First-principles data

Calculations on an O atom (bonded to 1 In and 2 Ga; 3.12 Å from the defect) at an O vacancy holding one H (charge -1; as H on metal; the missing O was bonded to 1 In, 1 Ga and 2 Zn; nearest metals Ga at 2.0 Å, In at 2.1 Å, Zn at 2.3 Å, Zn at 2.4 Å and In at 3.6 Å) in amorphous InGaZnO4 with r2SCAN (remark: not checked against measurements; a learned potential made the glass; it may ionize in a larger cell; metals trap two of the electrons, and in HSE06 such forms are almost never as stable as charge +1; without the cell's charged background, about 0.2 eV higher per unit of positive charge; with the core hole its sign may differ) yield an initial-state O 1s binding-energy shift (relative to its element's mean in the defect-free film) of 0.16 eV and an initial-state O 1s binding-energy shift (relative to the same atom without the defect) of 0.07 eV.